Calculated properties

At the GGA-PBEsol level, ordered TiSnTe$_{0.5}$S$_{1.5}$Se$_{2}$ [P1, triclinic] shows a shear modulus (Hill average) of 9.02 GPa, a Young's modulus (Hill average) of 22.51 GPa, a highest zone-centre vibration of the computed cell of 430.0 cm⁻¹, an energy of mixing from TiSnS2Se2 and TiSnTe2Se2 in the C2 structure of 2.030 meV/atom, a Poisson's ratio (Hill average) of 0.248 and a longitudinal speed of sound in a polycrystal of 2.498 km/s. At the PET-OMat-S (machine-learned potential) level, CsCaP [P4/nmm] shows a shear modulus (Hill average) of 11.44 GPa, a Young's modulus (Hill average) of 29.07 GPa, an elastic constant C11 of 45.23 GPa, an elastic constant C12 of 10.09 GPa, an elastic constant C13 of 12.93 GPa and an elastic constant C33 of 29.89 GPa. According to PET-MAD-S 1.6 (machine-learned potential), In$_{6}$AsSb$_{5}$ [Pmm2, orthorhombic] has a shear modulus (Hill average) of 21.36 GPa, a Young's modulus (Hill average) of 55.37 GPa, a Poisson's ratio (Hill average) of 0.296, a Vickers hardness (empirical estimate) of 3.226 GPa, a longitudinal speed of sound in a polycrystal of 3.622 km/s and a transverse speed of sound in a polycrystal of 1.949 km/s. At the HSE level, YV2Sn2 [I4/mmm] (remark: doubtful: the cell is unstable against strain in DFT) shows a shear modulus (Hill average) of 40.18 GPa, a Young's modulus (Hill average) of 107.2 GPa, an elastic constant C11 of 126.0 GPa, an elastic constant C12 of 103.7 GPa, an elastic constant C13 of 75.82 GPa and an elastic constant C33 of 216.1 GPa. At the GGA-PBEsol level, Ni2AuGa [P4/mmm] shows a shear modulus (Hill average) of 75.92 GPa, a Young's modulus (Hill average) of 201.1 GPa, an elastic constant C11 of 271.7 GPa, an elastic constant C12 of 130.4 GPa, an elastic constant C13 of 166.5 GPa and an elastic constant C33 of 250.5 GPa. At the GGA-PBEsol level, Cs$_{2}$SnCl$_{4}$Br$_{2}$ [I4/mmm, tetragonal] shows a shear modulus (Hill average) of 6.11 GPa, a Young's modulus (Hill average) of 15.43 GPa, an elastic constant C11 of 20.10 GPa, an elastic constant C12 of 5.26 GPa and an elastic constant C13 of 7.83 GPa. At the GGA-PBEsol level, ordered PbSnSe$_{1.5}$Te$_{0.5}$ [Cm, monoclinic] shows a shear modulus (Hill average) of 28.49 GPa, a Young's modulus (Hill average) of 71.61 GPa, a highest zone-centre vibration of the computed cell of 134.5 cm⁻¹, a Poisson's ratio (Hill average) of 0.257, a longitudinal speed of sound in a polycrystal of 3.430 km/s and a transverse speed of sound in a polycrystal of 1.962 km/s. According to PET-OMat-S (machine-learned potential), Sr2CuAl [R3m] has a shear modulus (Hill average) of 10.29 GPa, a Young's modulus (Hill average) of 27.23 GPa, an elastic constant C11 of 47.35 GPa, an elastic constant C12 of 25.40 GPa, an elastic constant C13 of 14.88 GPa and an elastic constant C33 of 33.54 GPa.